amorphous In-Ga-Zn oxide (In:Ga:Zn = 2:3:1), Ga atom (neighbours O at 1.82, 1.86, 1.88 and 1.91 Å; nearest metal Zn at 2.98 Å; 2.56 Å from the defect) at interstitial H (charge +1; as a hydroxyl; nearest metals Ga at 2.4 Å, Ga at 2.5 Å, Ga at 2.6 Å, In at 2.8 Å and Zn at 2.8 Å); r2SCAN ΔSCF (remark: not checked against measurements; a learned potential made the glass; without the cell's charged background, about 0.2 eV higher per unit of positive charge); Ga 2p core-level binding energy shift relative to the Ga average in the defect-free film 0.26 eV